{"compound": "strontium gold oxide (SrAuO2)", "space_group": "C2/m", "method": "AFQMC on cohesion (against r2SCAN)", "cohesive energy correction ΔE_coh from AFQMC [eV atom⁻¹]": -0.08}
{"compound": "anti-K2NiF4-type Ba4As2O", "method": "AFQMC on cohesion (against r2SCAN+rVV10)", "cohesive energy correction ΔE_coh from AFQMC [eV atom⁻¹]": -0.35}
{"compound": "AlSI", "space_group": "Pca2_1", "method": "AFQMC on cohesion (against r2SCAN)", "cohesive energy correction ΔE_coh from AFQMC [eV atom⁻¹]": 0.12}
{"compound": "CaB2C2", "space_group": "I4/mcm", "method": "AFQMC on cohesion (against r2SCAN)", "cohesive energy correction ΔE_coh from AFQMC [eV atom⁻¹]": -0.21}
{"compound": "barium telluride (BaTe2)", "space_group": "I4/mcm", "method": "AFQMC on cohesion (against r2SCAN)", "cohesive energy correction ΔE_coh from AFQMC [eV atom⁻¹]": 0.00}
{"compound": "rocksaline MgMoN2", "method": "AFQMC on cohesion (against r2SCAN)", "cohesive energy correction ΔE_coh from AFQMC [eV atom⁻¹]": 0.23}
{"compound": "AlAsO4", "space_group": "I-4", "method": "AFQMC on cohesion (against r2SCAN)", "cohesive energy correction ΔE_coh from AFQMC [eV atom⁻¹]": 0.05}
{"compound": "sodium thallium indium fluoride (NaTl2InF6)", "space_group": "Fm-3m", "method": "AFQMC on cohesion (against r2SCAN)", "cohesive energy correction ΔE_coh from AFQMC [eV atom⁻¹]": 0.02}
{"compound": "ilmenite CdSnO3", "method": "AFQMC on cohesion (against r2SCAN)", "cohesive energy correction ΔE_coh from AFQMC [eV atom⁻¹]": 0.02}